DFT results

Task: estimate the r2SCAN+rVV10 result for the (102) β-V2O5 surface in P21/m (terminated by O over V, O, O, O, 2 O, 2 V, 2 O, V and O).
Answer: surface energy 0.43 J m-2

Task: estimate the hybrid DFT (HSE06) result for the (10-11) PtMnF6 surface in R-3 (terminated by half a layer of Mn over F, from the bulk band edges).
Answer: E_vac − E_CBM 5.29 eV

Q: What does r2SCAN with HSE06 band edges give for P on Si's site in Sr3Ga3SbSi2O14 in P321 (in the growth that favours it most) (remark: further charges may be stable)?
A: The E_form (EF at midgap) is -0.40 eV.

Q: What does hybrid DFT (HSE06) give for Ba on Hf's site next to F on O's site in monoclinic HfO2 in P21/c (remark: the host may rearrange around Ba_Hf–F_O(+1); the host may rearrange around Ba_Hf(0))?
A: The Eb for Ba_{Hf}^× + F_{O}^• -> (Ba_{Hf}-F_{O})^• (> 0 is attractive) is 0.64 eV.

Task: estimate the r2SCAN with HSE06 band edges result for germanium replacing phosphorus in IrP2 in P21/c (site 4e at 0.34 0.62 0.13, in the growth that favours it most).
Answer: E_form (EF at midgap) 0.42 eV

Task: estimate the DFT (r2SCAN) result for a random alloy of Nb0.75Mn0.25Rh in P4/mmm.
Answer: volume 15.3 A^3/atom

Q: What does r2SCAN+rVV10 with HSE06 band edges give for the arsenic self-interstitial in Sr2BaAs2 in P-3m1 (in the growth that favours it most)?
A: The defect formation energy at the valence band maximum (q = -3) is 6.42 eV.

Task: estimate the r2SCAN+U result for a neutral vacant fluorine site in PdNiF6 in R-3 (F-rich).
Answer: ΔM_net -1 Bohr magnetons

Task: estimate the r2SCAN with HSE06 band edges result for tellurium replacing bismuth in half-Heusler BiCoZr (in the growth that favours it most) (remark: further charges may be stable).
Answer: E_form (EF at midgap) -0.13 eV

Task: estimate the r2SCAN+U+rVV10 result for the (010) surface of V2Te2O7F2 in P-1 (ending in O over F).
Answer: change in distance of the outermost O atoms from the slab midplane on relaxation -0.01 Å

Q: What does hybrid DFT (HSE06) give for a pair made of calcium replacing gallium and an interstitial lithium atom in beta-Ga2O3 in C2/m?
A: The (1+/0) defect level above the top of the valence band is 0.50 eV and the (1+/0) defect level below the bottom of the conduction band is 3.68 eV.

Task: estimate the DFT (r2SCAN) result for the (11-1) Ti2Bi5O12 surface in C2/m (terminated by Bi over 3 O).
Answer: isotropic surface stress f (tensile positive) 0.2 N/m

Task: estimate the r2SCAN with HSE06 band edges result for the oxygen self-interstitial in Ta3LiO8 in C2/c.
Answer: (0/2-) defect level above the top of the valence band 2.38 eV and (0/2-) defect level below the bottom of the conduction band 2.56 eV

Task: estimate the hybrid DFT (HSE06) result for the (102) BeZn2MgO4 surface in I-42m (terminated by O over MgZn2BeO2, from the bulk band edges).
Answer: valence band maximum below the vacuum level 6.94 eV

Task: estimate the DFT (r2SCAN) result for the (0001) hexagonal Laves phase Ru2Sc surface (terminated by Ru over Sc and, on the other side, terminated by Sc over 3 Ru).
Answer: average surface energy 2.36 J m-2 and mean direction-averaged surface stress (tensile positive) 1.6 N/m

Q: What does DFT (r2SCAN) give for the (10-10) surface of La3MnFeS7 in P63 (ending in half a plane of Mn over S, from the bulk band edges)?
A: The E_vac − E_CBM is 3.64 eV.

Q: What does r2SCAN+rVV10 give for the (021) Sc2Te5O13 surface in P-1 (terminated by 2 O over Sc2Te3O7, from the bulk band edges)?
A: The valence band maximum below the vacuum level is 6.49 eV.

Q: What does hybrid DFT (HSE06) give for fluorine replacing oxygen in ZrHfO4 in P21 (site 2a at 0.43 0.14 0.37)?
A: The ZPL position for hole capture by a center of charge 0 is 5.23 eV, the Franck–Condon shift for hole capture at charge 0 is 0.88 eV, the average vibrational quantum for hole capture by a center of charge 0 is 69 meV, the lower bound on the HR factor for hole capture at charge 0 is 12.8, the classical nonradiative hole-trapping barrier (defect charge 0 before capture) is 5.34 eV and the luminescence band maximum for radiative capture of a hole by the defect with charge 0 is 4.35 eV.

Task: estimate the r2SCAN+rVV10 with HSE06 band edges result for aluminum replacing tin in Sn2Ca5As6 in Pbam (in the growth that favours it most).
Answer: defect formation energy at the valence band maximum (q = 0) 0.30 eV and defect formation energy at the valence band maximum (q = -1) 0.31 eV

Task: estimate the DFT (r2SCAN) result for the (100) CrLaS3 surface in Pnma (terminated by S over La).
Answer: change in distance of the outermost S atoms from the slab midplane on relaxation 0.09 Å

Task: estimate the hybrid DFT (HSE06) result for a pair made of nitrogen replacing oxygen and a vacant oxygen site in hexagonal La2O3 (remark: the host may rearrange around N_O–v_O(+8); N_O–v_O(+8) may not be converged; a level of N_O–v_O may be missing; shallow levels aren't counted).
Answer: most positive stable net charge 8 e

Task: estimate the DFT (r2SCAN) result for the (100) surface plane of forsterite (Mg2SiO4) in Pnma (terminated by Mg over 2 O).
Answer: theoretical energy gap at the surface 4.64 eV

Task: estimate the DFT (r2SCAN) result for a self-trapped hole in β-PbTeO3.
Answer: energy gain upon self-trapping 0.41 eV, Et − Ev 1.41 eV, lattice deformation energy 1.00 eV and barrier height for site-to-site hopping 0.13 eV

Q: What does r2SCAN+U give for the (010) betaII-MnLi2SiO4 surface (terminated by Li2O2 over MnSiO)?
A: The change in distance of the outermost O atoms from the slab midplane on relaxation is -0.07 Å and the change in distance of the outermost Li atoms from the slab midplane on relaxation is -0.17 Å.